Calculated properties

With r2SCAN, we obtain for B3P2As [I-4m2] a V/N of 12 A^3/atom.
Calculations on ordered WSe0.5Te1.5 [P3m1] (P = 6 GPa) with r2SCAN+rVV10 yield a V/N of 22 A^3/atom.